rutile tin dioxide (P42/mnm, No. 136), aluminum substituting for tin (AlSn), net spin moment: 2 μB for charge +1, 1 μB for charge 0
functional: HSE06
remark: such energies were too low in their lab check
vertical emission energy for radiative electron capture at charge state +1: 1.47 eV
vertical hole photoionization energy of the defect in charge state +1: 1.39 eV

tetragonal ordered In0.5Al0.5P (P-4m2, No. 115), iodine substituting for phosphorus (IP)
functional: r²SCAN
Bader charge of the I atom in charge state +2: -0.66 e
Bader charge of the I atom in charge state 0: -0.72 e

polar Pca2_1 ZrO2(111) slab between the (0001) faces of two ruthenium electrodes shorted together, 6 cation planes thick, hcp Ru strained to fit the film, abrupt single-domain model, polarization counted from cubic fluorite, with 1/2 N added for each outermost cation at its top interface, polarized away from the top interface
functional: TASK on r2SCAN+rVV10 geometries
remark: not checked against measurements
n-type Schottky barrier shift at the top interface with respect to the stoichiometric case: 0.32 eV

amorphous Al2O3 with 7.2 F atoms/nm², C atom (bonded to H, 2 C and Pt; one of 3 alike) of intact adsorbed Pt(MeCp)Me3, θ = 0.90 nm⁻²
functional: HSE06 ΔSCF on r2SCAN+rVV10 geometries
remark: not checked against measurements; one small patch, and a learned potential made the glass; the surface is metastable, as it has a lower form
core-level C 1s binding-energy shift (relative to C bonded to H, 2 C and Pt in gaseous Pt(MeCp)Me3, a mean over 3 such atoms): 0.68 eV

B diffusion into the Mo(100) surface, B coverage 1.3 atoms/nm², from the most stable surface site to the most stable subsurface site up to 2.15 Å deep
functional: rev-vdW-DF2
remark: not checked against measurements; the saddle leads to a state with a displaced host atom
ZPE-uncorrected overall barrier: 2.13 eV
ΔE_ZPE (transition state minus initial state): -0.04 eV
kinetic prefactor (300 °C): 1e+13 s⁻¹

adsorbate-free monoclinic WO3(001), reaction MeOH → OMe* + H* (dissociative adsorption), slab model with a 1.08 nm² lateral cell
functional: transition-state theory on RPBE//r2SCAN+rVV10
remark: r2SCAN+rVV10 missed its lab check on barriers; the saddle may be that of another motion
common logarithm of the rate constant in s⁻¹ for the adsorbed reactant to cross the barrier at 400 °C: 2.5

a single Fe adatom at a close-packed step of W(110)
functional: r2SCAN+rVV10
remark: this method missed its lab check on metal adatoms; the slab's magnetism may be an artefact
adsorption energy at the base of the step, with respect to an isolated atom (negative means binding): -5.043 eV

gaseous SiF4(py), name: tetrafluoro(pyridine)silicon
functional: binary-encounter-Bethe (BEB) theory on G0W0 levels//ωB97X-D3(BJ)
remark: not checked against measurements
total electron impact ionisation cross-section at 12 eV: 0.183 Å²
total electron impact ionisation cross-section at 15 eV: 1.04 Å²
total electron impact ionisation cross-section at 20 eV: 4.20 Å²
total electron impact ionisation cross-section at 30 eV: 10.2 Å²
total electron impact ionisation cross-section at 50 eV: 16.3 Å²
total electron impact ionisation cross-section at 70 eV: 18.3 Å²

reaction Rh(EtCp)(cod)* → Rh(cyclo[CCH2CH2CHCHCH2CH2CH])(EtCp)* + H* on Rh(211) precovered with 7.3 CO per nm², 1.78 nm² cell, cod: 1,5-cyclooctadiene
functional: optB88-vdW//rev-vdW-DF2
remark: the same calculation in rev-vdW-DF2 missed its lab check on clean surfaces' barriers
activation energy from the adsorbed reactant: 0.39 eV
ETS relative to the gas-phase reactant: -1.70 eV
change in transition-state energy from the clean surface, with both energies relative to the gas: 0.91 eV

fluorinated anatase TiO2(001), with 4.7 terminal F per nm², recoil ejection of O from the surface, kick along the outward normal to the O atom, which has 3 O-Ti bonds to the surface and lies 1.90 Å below the highest atom, 1.28 nm² cell at 0 K, one trajectory after a recoil of 13.44 eV
functional: r2SCAN molecular dynamics
normal kinetic energy of the O atom at 48.29 fs: 1.09 eV
normal kinetic energy of the O atom at 65.35 fs: 0.58 eV

B-niobium(V) oxide, arsenic substituting for oxygen (AsO), 8f site, CN = 2 (Nb), mean bond length 1.94 Å, with elemental-phase reservoirs
functional: rev-vdW-DF2 with HSE06 band edges
remark: a lower state may be missing; not checked against measurements
midgap formation energy: 1.23 eV
thermodynamically stable charge state at EF = E_VBM + Eg/2: 5 e

Se vacancy with added NH near the interface of amorphous HfO2 on monolayer WSe2, 1L-WSe2 side of interface 1, defect-interface separation 1.6 Å
functional: TASK
remark: one site in one model; shallow levels aren't counted
charge state stable throughout the bandgap of single-layer WSe2: 0.00 e